Calculated properties

aqueous cleavage of the Si-Si bond of SiH(NH2)2-SiH3 (a cluster model of silicon-rich nitride) by F⁻, 3 additional explicit H₂O, etchant at 1 mol L⁻¹, associative reaction path
functional: PBE0-D3(BJ)/SMD//B3LYP-D4
remark: this method missed its lab check
Gibbs energy barrier at 25 °C (largest rise from the reactants or any minimum reached first): 58.8 kJ/mol
log10 of the Eyring rate per bond in s⁻¹ (25 °C, 1 mol/L of etchant): 2.5

cleavage of the Si–O bond in Si(OH)3-OH by aqueous HF2⁻, 4 additional explicit H₂O, etchant at 1 mol L⁻¹, associative reaction path
functional: PBE0-D3(BJ)/SMD//B3LYP-D4
remark: this method missed its lab check
Gibbs energy barrier at 25 °C (largest rise from the reactants or any minimum reached first): 51.3 kJ/mol
log10 of the Eyring rate per bond in s⁻¹ (25 °C, 1 mol/L of etchant): 3.8

H3PO4/H3O⁺ pathway for Si–N cleavage of the SiO_xN_y model cluster Si(OSiH3)2(NH2)-NHSiH3 in water, with 3 extra water molecules treated explicitly, 1 mol L⁻¹ preassembled etchant, via an associative pathway
functional: ωB97M-V/C-PCM//B3LYP-D4
remark: this method missed its lab check; probably overstates the barrier, as another protonated group would leave first; ωB97M-V's Si-N barriers are far below those from measured etch rates
Gibbs energy barrier at 25 °C (largest rise from the reactants or any minimum reached first): 21.1 kJ/mol
log10 of the Eyring rate per bond in s⁻¹ (25 °C, 1 mol/L of preassociated etchant): 9.1

breaking of the Ge-O bond in a cluster model of SiGe oxide, Ge(OH)3-OSiH3, on reaction with H3PO4 in the aqueous phase, 1 M etchant, no further explicit water, associative pathway, an alternative to the lowest one found
functional: LC-ωPBE-D3(BJ)/SMD//B3LYP-D4
remark: this method missed its lab check
Gibbs energy barrier at 25 °C (largest rise from the reactants or any minimum reached first): 51.1 kJ/mol

Si–O bond cleavage in SiF3-OSiH3 (a cluster model of SiO2) by HF2⁻ in aqueous solution, 3 additional explicit H₂O, etchant at 1 mol L⁻¹, associative reaction path
functional: ωB97M-V/C-PCM//B3LYP-D4
remark: this method missed its lab check
Gibbs energy barrier at 25 °C (largest rise from the reactants or any minimum reached first): 25.2 kJ/mol
log10 of the Eyring rate per bond in s⁻¹ (25 °C, 1 mol/L of etchant): 8.4

aqueous Si–N hydrolysis (cluster: Si(OH)3-N(CH3)2, model for: SiCN, reagent: H2O, assisting species: H3PO4), 3 additional explicit H₂O, etchant at 1 mol L⁻¹, associative reaction path
functional: ωB97M-V/C-PCM//B3LYP-D4
remark: this method missed its lab check; ωB97M-V's Si-N barriers are far below those from measured etch rates
Gibbs energy barrier at 25 °C (largest rise from the reactants or any minimum reached first): 20.3 kJ/mol
log10 of the Eyring rate per bond in s⁻¹ (25 °C, 1 mol/L of etchant): 9.2

cleavage of the Sc–O bond of the scandium silicate cluster model Sc(OH)2(H2O)-OSi(OH)3 by HF2⁻ in water, with 3 extra explicit water molecules and 1 M etchant, route where the new group first attaches to the metal
functional: ωB97M-V/C-PCM//B3LYP-D4
remark: this method missed its lab check; the metal has fewer neighbors than in many solids, so may react far more easily than its film; the metal may hold too few waters; ωB97M-V's barriers on metals are below measured ones; forms with a further bridge, which can be much lower, were left out
Gibbs energy barrier at 25 °C (largest rise from the reactants or any minimum reached first): 41.6 kJ/mol
log10 of the Eyring rate per bond in s⁻¹ (25 °C, 1 mol/L of etchant): 5.5

the aqueous cleavage of the Si-O bond of Si(OH)3-OGe(OH)3 (a cluster model of SiGe's oxide) by OH⁻ with N(CH3)4⁺, 3 further explicit waters, etchant at 1 mol/L, its parts already together, associative path
functional: r²SCAN-D4/SMD//B3LYP-D4
remark: this method missed its lab check
Gibbs energy barrier at 25 °C (largest rise from the reactants or any minimum reached first): 45.4 kJ/mol
log10 of the Eyring rate per bond in s⁻¹ (25 °C, 1 mol/L of preassociated etchant): 4.8

hydrolytic Zr–N bond cleavage with H3O⁺ in acidic aqueous solution (oxidised zirconium nitride surface modelled as a ZrF3-NHZr(OH)3 cluster), 3 additional explicit water molecules, 1 M etchant, hydrolysis
functional: ωB97M-V/SMD//B3LYP-D4
remark: this method missed its lab check; the metal has fewer neighbors than in many solids, so may react far more easily than its film; the metal may hold too few waters; ωB97M-V's barriers on metals are below measured ones; forms with a further bridge, which can be much lower, were left out
Gibbs energy barrier at 25 °C (largest rise from the reactants or any minimum reached first): 62.5 kJ/mol
log10 of the Eyring rate per bond in s⁻¹ (25 °C, 1 mol/L of etchant): 1.8

aqueous SiH(OH)2-H + HF reaction (Si-H cleavage), 3 additional explicit H₂O, etchant at 1 mol L⁻¹, associative reaction path
functional: ωB97M-V/SMD//B3LYP-D4
remark: this method missed its lab check
Gibbs energy barrier at 25 °C (largest rise from the reactants or any minimum reached first): 67.1 kJ/mol
log10 of the Eyring rate per bond in s⁻¹ (25 °C, 1 mol/L of etchant): 1.0
log10 of the second-order Eyring rate constant per bond in L mol⁻¹ s⁻¹ (25 °C, dilute limit): 1.0

aqueous cleavage of the Si-O bond of SiF3-OAl(OH)3⁻ (a cluster model of a silicate of Al) by water (helped by H3PO4), 3 additional explicit H₂O, etchant at 1 mol L⁻¹, associative reaction path
functional: ωB97M-V/C-PCM//B3LYP-D4
remark: this method missed its lab check; the vibrations don't confirm a saddle; the metal has fewer neighbors than in many solids, so may react far more easily than its film; the metal may hold too few waters; forms with a further bridge, which can be much lower, were left out
Gibbs energy barrier at 25 °C (largest rise from the reactants or any minimum reached first): 45.3 kJ/mol
log10 of the Eyring rate per bond in s⁻¹ (25 °C, 1 mol/L of etchant): 4.9

the aqueous cleavage of the Si-O bond of Si(OH)F2-OSiH3 (a cluster model of SiO2) by H3PO4, 4 further explicit waters, etchant at 1 mol/L, associative path
functional: r²SCAN-D4/SMD//B3LYP-D4
remark: this method missed its lab check
Gibbs energy barrier at 25 °C (largest rise from the reactants or any minimum reached first): 43.9 kJ/mol
log10 of the Eyring rate per bond in s⁻¹ (25 °C, 1 mol/L of etchant): 5.1

aqueous oxidation of the Si-Si bond of Si(NH2)3-SiH3 (a cluster model of silicon-rich nitride) by H2O2, 3 additional explicit water molecules, 1 M etchant, stepwise oxidation
functional: DLPNO-CCSD(T)/CBS//B3LYP-D4 plus ωB97M-V/SMD solvation
remark: this method missed its lab check
Gibbs energy barrier at 25 °C (largest rise from the reactants or any minimum reached first): 56.1 kJ/mol
log10 of the Eyring rate per bond in s⁻¹ (25 °C, 1 mol/L of etchant): 3.0

aq. H2O2 oxidation of Si(GeH3)(OH)F-GeH3 (Si-Ge bond, SiGe cluster model), 3 additional explicit water molecules, 1 M etchant, stepwise oxidation
functional: ωB97M-V/SMD//B3LYP-D4
remark: this method missed its lab check; ωB97M-V's barriers for Ge and SiGe are far above those from measured etch rates
Gibbs energy barrier at 25 °C (largest rise from the reactants or any minimum reached first): 83.9 kJ/mol
log10 of the Eyring rate per bond in s⁻¹ (25 °C, 1 mol/L of etchant): -1.9
log10 of the second-order Eyring rate constant per bond in L mol⁻¹ s⁻¹ (25 °C, dilute limit): -1.9

the aqueous cleavage of the Si-O bond of Si(CH3)(OH)2-OSiH3 (a cluster model of a low-k organosilicate) by acid hydrolysis with H3O⁺, no further explicit waters, etchant at 1 mol/L, associative path
functional: ωB97M-V/SMD//B3LYP-D4
remark: this method missed its lab check; with so few waters the barrier may be far off
Gibbs energy barrier at 25 °C (largest rise from the reactants or any minimum reached first): 69.5 kJ/mol
log10 of the Eyring rate per bond in s⁻¹ (25 °C, 1 mol/L of etchant): 0.6
log10 of the second-order Eyring rate constant per bond in L mol⁻¹ s⁻¹ (25 °C, dilute limit): 1.9

F⁻-mediated splitting of Si(OSiH3)(OH)2-OSiH3 (SiO2 model cluster) at its Si–O bond under aqueous conditions, associative path, 1 extra explicit water, 1 M etchant
functional: PBE0-D3(BJ)/SMD//B3LYP-D4
remark: this method missed its lab check; with so few waters the barrier may be far off
Gibbs energy barrier at 25 °C (largest rise from the reactants or any minimum reached first): 52.8 kJ/mol
log10 of the Eyring rate per bond in s⁻¹ (25 °C, 1 mol/L of etchant): 3.5

the aqueous cleavage of the Si-O bond of Si(OSiH3)(OH)2-OH (a cluster model of SiO2) by HF with HCl, 3 further explicit waters, etchant at 1 mol/L, its parts already together, associative path
functional: ωB97M-V/SMD//B3LYP-D4
remark: this method missed its lab check
Gibbs energy barrier at 25 °C (largest rise from the reactants or any minimum reached first): 56.1 kJ/mol
log10 of the Eyring rate per bond in s⁻¹ (25 °C, 1 mol/L of preassociated etchant): 3.0

the aqueous cleavage of the Si-O bond of SiF3-OSiH3 (a cluster model of SiO2) by HF, 1 further explicit water, etchant at 1 mol/L, associative path
functional: PBE0-D3(BJ)/SMD//B3LYP-D4
remark: this method missed its lab check
Gibbs energy barrier at 25 °C (largest rise from the reactants or any minimum reached first): 66.2 kJ/mol
log10 of the Eyring rate per bond in s⁻¹ (25 °C, 1 mol/L of etchant): 1.2

the aqueous cleavage of the Ge-Ge bond of GeH(GeH3)2-GeH3 (a cluster model of germanium) by NH2O⁻, 3 further explicit waters, etchant at 1 mol/L, direct path with no adduct
functional: LC-ωPBE-D3(BJ)/SMD//B3LYP-D4
remark: this method missed its lab check; ωB97M-V's barriers for Ge and SiGe are far above those from measured etch rates
Gibbs energy barrier at 25 °C (largest rise from the reactants or any minimum reached first): 136.5 kJ/mol
log10 of the Eyring rate per bond in s⁻¹ (25 °C, 1 mol/L of etchant): -11.1

aqueous cleavage of the Si-N bond of Si(SiH3)2(NH2)-NHSiH3 (a cluster model of silicon-rich nitride) by water, microsolvated by 3 additional waters, in pure water, associative channel
functional: PBE0-D3(BJ)/SMD//B3LYP-D4
remark: this method missed its lab check; ωB97M-V's Si-N barriers are far below those from measured etch rates
Gibbs energy barrier at 25 °C (largest rise from the reactants or any minimum reached first): 70.7 kJ/mol
log10 of the Eyring rate per bond in s⁻¹ (25 °C, in pure water): 0.4

SiF3-SiH2CH3 + HF2⁻ in water, Si-Si bond cleavage (cluster model of C-doped silicon), 3 additional explicit H₂O, etchant at 1 mol L⁻¹, associative reaction path
functional: LC-ωPBE-D3(BJ)/SMD//B3LYP-D4
remark: this method missed its lab check
Gibbs energy barrier at 25 °C (largest rise from the reactants or any minimum reached first): 102.0 kJ/mol
log10 of the Eyring rate per bond in s⁻¹ (25 °C, 1 mol/L of etchant): -5.1

aqueous oxidation of the Si-H bond of Si(OH)-H on an edge of a ten-atom cage cut from silicon and capped with H, as on a (100) face (a cluster model of silicon) by peracetic acid with HF, 3 additional explicit waters, 1 M preassociated etchant, alternative (not the lowest) path, one-step oxidation
functional: r²SCAN-D4/SMD//B3LYP-D4
remark: this method missed its lab check
Gibbs energy barrier at 25 °C (largest rise from the reactants or any minimum reached first): 54.4 kJ/mol

hydrolysis of the Si–N bond in the silicon nitride cluster model Si(OH)3-NHSiH3 by water in aqueous solution, microsolvated by 4 additional waters, in pure water, associative channel, not the lowest located
functional: LC-ωPBE-D3(BJ)/SMD//B3LYP-D4
remark: this method missed its lab check; ωB97M-V's Si-N barriers are far below those from measured etch rates
Gibbs energy barrier at 25 °C (largest rise from the reactants or any minimum reached first): 90.5 kJ/mol

Si–Si bond scission in SiH2(OH)-SiH3 (Si cluster model) by aqueous F⁻ in the presence of NH4⁺, explicit solvation by 3 extra waters, 1 molar etchant in preassociated form, associative channel, distinct from the lowest channel identified
functional: LC-ωPBE-D3(BJ)/SMD//B3LYP-D4
remark: this method missed its lab check
Gibbs energy barrier at 25 °C (largest rise from the reactants or any minimum reached first): 83.5 kJ/mol

aqueous cleavage of the Si-N bond of Si(NH2)F2-NHSiH3 (a cluster model of silicon nitride) by the HO2⁻ anion with its O-O bond intact, 3 additional explicit H₂O, etchant at 1 mol L⁻¹, associative reaction path
functional: DLPNO-CCSD(T)/CBS//B3LYP-D4 plus ωB97M-V/SMD solvation
remark: this method missed its lab check; ωB97M-V's Si-N barriers are far below those from measured etch rates
Gibbs energy barrier at 25 °C (largest rise from the reactants or any minimum reached first): 43.1 kJ/mol
log10 of the Eyring rate per bond in s⁻¹ (25 °C, 1 mol/L of etchant): 5.2

Si-Si bond cleavage in Si(SiH3)F2-SiH3 (a cluster model of silicon) by F⁻ in aqueous solution, no added explicit waters, c(etchant) = 1 mol dm⁻³, via an associative pathway
functional: LC-ωPBE-D3(BJ)/SMD//B3LYP-D4
remark: this method missed its lab check; rough, as its top isn't a saddle; with so few waters the barrier may be far off
Gibbs energy barrier at 25 °C (largest rise from the reactants or any minimum reached first): 89.0 kJ/mol
log10 of the Eyring rate per bond in s⁻¹ (25 °C, 1 mol/L of etchant): -2.8

H2O attack on the Si–Si bond of the silicon model cluster Si(OH)3–Si(OH)3 in aqueous solution, microsolvated by 3 additional waters, in pure water, associative channel
functional: ωB97M-V/SMD//B3LYP-D4
remark: this method missed its lab check
Gibbs energy barrier at 25 °C (largest rise from the reactants or any minimum reached first): 107.5 kJ/mol
log10 of the Eyring rate per bond in s⁻¹ (25 °C, in pure water): -6.0

rupture of the silicon–carbon bond of the low-k organosilicate model compound Si(CH3)(OH)2-CH3 by HF in an aqueous medium, with 3 extra water molecules treated explicitly, 1 mol L⁻¹ etchant, via a dissociative pathway
functional: ωB97M-V/SMD//B3LYP-D4
remark: this method missed its lab check
Gibbs energy barrier at 25 °C (largest rise from the reactants or any minimum reached first): 166.2 kJ/mol
log10 of the Eyring rate per bond in s⁻¹ (25 °C, 1 mol/L of etchant): -16.3
log10 of the second-order Eyring rate constant per bond in L mol⁻¹ s⁻¹ (25 °C, dilute limit): -16.3

the aqueous cleavage of the Si-C bond of SiF3-CH2CH2SiH3 (a cluster model of SiC or SiCO) by F⁻, 3 further explicit waters, etchant at 1 mol/L, associative path
functional: LC-ωPBE-D3(BJ)/SMD//B3LYP-D4
remark: this method missed its lab check
Gibbs energy barrier at 25 °C (largest rise from the reactants or any minimum reached first, even off the path): 126.9 kJ/mol
log10 of the Eyring rate per bond in s⁻¹ (25 °C, 1 mol/L of etchant): -9.4

water-driven Si-N bond cleavage of SiF2-NH in cyclic SiF2NH(SiH2NH) (SiNx cluster) in aqueous solution, microsolvated by 3 additional waters, in pure water, associative channel
functional: DLPNO-CCSD(T)/CBS//B3LYP-D4 plus ωB97M-V/SMD solvation
remark: this method missed its lab check; ωB97M-V's Si-N barriers are far below those from measured etch rates
Gibbs energy barrier at 25 °C (largest rise from the reactants or any minimum reached first): 36.1 kJ/mol
log10 of the Eyring rate per bond in s⁻¹ (25 °C, in pure water): 6.5

Ge–Ge bond breaking in Ge(OGeH3)3–GeH3 by HF2⁻ in aqueous medium, a molecular model of germanium covered by its native oxide, 3 additional explicit H₂O, etchant at 1 mol L⁻¹, associative reaction path
functional: ωB97M-V/C-PCM//B3LYP-D4
remark: this method missed its lab check; rough, as its top isn't a saddle; ωB97M-V's barriers for Ge and SiGe are far above those from measured etch rates
Gibbs energy barrier at 25 °C (largest rise from the reactants or any minimum reached first): 148.2 kJ/mol
log10 of the Eyring rate per bond in s⁻¹ (25 °C, 1 mol/L of etchant): -13.2

Si–N bond cleavage by F⁻ in the silicon nitride cluster model SiF3-NHSiH3 in aqueous solution, 2 additional explicit H₂O, etchant at 1 mol L⁻¹, associative reaction path
functional: PBE0-D3(BJ)/SMD//B3LYP-D4
remark: this method missed its lab check; ωB97M-V's Si-N barriers are far below those from measured etch rates
Gibbs energy barrier at 25 °C (largest rise from the reactants or any minimum reached first): 44.9 kJ/mol
log10 of the Eyring rate per bond in s⁻¹ (25 °C, 1 mol/L of etchant): 4.9